formula  space group  system  functional  remark  result
rutile GeO2  P42/mnm  Zn on Ge's site, charge -1, spin 1/2, about D2h symmetry, nucleus: Ge with 6 O at 1.87 to 1.91 Å, 5.32 Å from the atom with the most spin, mean of 4 alike  r2SCAN on HSE06 geometries  -  C_Q(⁷³Ge) 16.5 MHz; Voronoi spin population of the atom -0.001 electrons
hexagonal lanthanum oxide  -  Ge incorporated on the La sublattice (GeLa), charge -2, spin 1/2, about C1 symmetry, nucleus: Ge with 2 O at 1.94 to 1.98 Å and 1 La at 3.25 Å, part of the defect and with the most spin  r2SCAN on HSE06 geometries  this charge is never the stable one; the sign means little, as η is near 1  C_Q(⁷³Ge) 47.1 MHz